According to optB86b-vdW on r²SCAN geometries, K diffusion via vacancies in hexagonal V2AlC (space group P63/mmc) (on Al's site, paired with a vacancy of Al) (remark: not checked against measurements) has an impurity–vacancy binding energy (positive if attractive) of 0.86 eV.
According to RPBE//r²SCAN+rVV10, the ligand transfer F* + Al(CH3)3 → CH3* + AlF(CH3)2, which hands CH3 to the added Zn atom (originally bonded to 5 F) on ZnF2(110) surface with one added formula unit of ZnF2 (1.65 nm² cell) (remark: r2SCAN+rVV10 missed its lab check on barriers; a surface atom is also pulled from its site; no saddle was found; the barrier from the intact adsorbed state is unknown) has an overall barrier including desorption (largest rise from any state to a later one) of 0.57 eV.
According to r²SCAN+rVV10, the reaction C=C + HBr → C(Br)-CH of one molecule with one C=C bond in a-C:H with a hydrogen content of 36 at.% (simulation cell C96H54) (at one 1.37 Å bond picked for a low product, with the attacked C bonded to 1 H and 2 C, and the double bond's other C to 3 C at angles of 108° and 127° to the bond) (remark: not checked against measurements; the glass is a bond-switching model; other bonds change too; the molecule is no longer intact at the start) has an E(pre-reaction complex) − E(empty glass) − E(free molecule) of -1.55 eV.
According to transition-state theory with Eckart tunneling on r²SCAN-D4//ωB97X-D3(BJ), the gas-phase protolysis TaCl3I2 + HI → TaCl2I3 + HCl (remark: the same calculation in ωB97M-V missed its lab check on rates) has a log10(k_∞/cm³ molecule⁻¹ s⁻¹) at 100 °C of -17.0, a log10(k_∞/cm³ molecule⁻¹ s⁻¹) at 200 °C of -16.3, a log10(k_∞/cm³ molecule⁻¹ s⁻¹) at 300 °C of -15.9 and a log10(k_∞/cm³ molecule⁻¹ s⁻¹) at 400 °C of -15.5.
At the hybrid DFT (HSE06) level, the N_As–Zn_Ga center in GaAs (in its lowest form at each charge) shows a change in defect formation energy at -1.5% volumetric strain under hydrostatic deformation, charge state -1, Fermi level at the VBM of -210 meV, a change in defect formation energy at +1.5% volumetric strain under hydrostatic deformation, charge state -1, Fermi level at the VBM of 200 meV, a strain-induced change in formation energy of the defect in charge state -1 with the Fermi level at the valence band maximum, most favourable orientation, (001) biaxial strain of -2% of -417 meV, a strain-induced change in formation energy of the defect in charge state -1 with the Fermi level at the valence band maximum, most favourable orientation, (001) biaxial strain of +2% of 156 meV, a formation energy at -1% strain under [110] uniaxial stress relative to the unstrained crystal, charge state -1, energetically most favourable orientation, Fermi level at the valence band maximum of -144 meV and a formation energy at +1% strain under [110] uniaxial stress relative to the unstrained crystal, charge state -1, energetically most favourable orientation, Fermi level at the valence band maximum of 36 meV.
At the r²SCAN with HSE06 band edges level, Mn on Al's site in GaAl3P4 (space group P-43m) (an ordered alloy) (remark: such peaks were too low in GaN; this method missed its lab check on levels) shows a photoluminescence peak energy for radiative recombination of a conduction-band electron with the defect in charge state 0 of 1.24 eV.
According to HSE06 on r²SCAN geometries, Si-site Te impurity at the 90-degree Shockley partial dislocation in cubic Si (space group Fd-3m) (Burgers vector 1/6⟨112⟩, line along ⟨110⟩, glide plane (111), core structure: glide set, with the single-period reconstruction, one defect per 15.4 Å of line) (remark: the same calculation in r2SCAN missed its lab check; the clean core has a lower form, which was corrected for) has a segregation energy from the bulk (charge state +2) to the dislocation core (charge state 0), Fermi level at mid-gap, sign chosen so that positive means attraction of 0.99 eV, a dislocation binding energy of the defect with charge +1, positive if attractive of 1.08 eV and a dislocation binding energy of the defect with charge 0, positive if attractive of 1.63 eV.
At the hybrid DFT (HSE06) level, the point defect Fe_i in ZnO (in the lowest form on its migration path) (remark: a rival form or path lies close; the supercell may bias an open shell's anisotropy; not checked against measurements) shows a minimum eigenvalue of the elastic dipole tensor P(q = +2), electron chemical potential at the VBM (positive for a defect that expands the host) of 12.4 eV, a middle eigenvalue of the elastic dipole tensor, charge state +2, E_F at the valence band maximum (positive for lattice expansion) of 15.6 eV and a largest principal value of the elastic dipole tensor in charge state +2 with the Fermi level at the VBM (positive for lattice expansion) of 15.9 eV.